Calculated properties

At the DFT-r2SCAN level, CsNa2SbSe2S2 [Fmm2] shows an average distance between each S atom and its closest neighbour of 2.345 angstrom. At the DFT-r2SCAN level, BaAg₂SiTeS₂Se [No. 8] shows an average distance between each S atom and its closest neighbour of 2.118 angstrom and an average distance between each Te atom and its closest neighbour of 2.519 angstrom. At the DFT-r2SCAN level, PbB₂ZrSO₅ [No. 1] shows an average distance between each S atom and its closest neighbour of 1.859 angstrom. According to DFT-r2SCAN, Cs₄H₄Se₃S [No. 8] has an average distance between each S atom and its closest neighbour of 1.345 angstrom and an average distance between each Se atom and its closest neighbour of 1.468 angstrom.